Au2Ag3 [R-3m]
functional: PBEsol
remark: without LO-TO splitting
ω_max(Γ): 171 cm-1